Calculations on Te-doped InSb (F-43m, 4.5×10²⁰ cm⁻³, 3.12% of Sb sites substituted) (charge-neutral periodic doping, cell fixed to the undoped r2SCAN+rVV10 lattice, dopant site symmetry -43m) with r2SCAN meta-GGA (remark: not checked against measurements) yield an average Te nearest-neighbor distance of 2.932 Å, a distance of Te from the ideal lattice position of 0.00 Å and an average distance from the original host atom to its nearest neighbors before substitution of 2.824 Å.